Simulation summary

Q: What does DFT-HSE06 give for a pair made of a boron substitutional and interstitial nickel (B_Si–Ni_i) in diamond cubic Si [Fd-3m] (in its lowest form at each charge) (remark: it may have changed its form)?
A: The (0/-1) transition level above the valence band maximum under +2% biaxial (001) in-plane strain, for the lowest-energy orientation is 0.420 eV.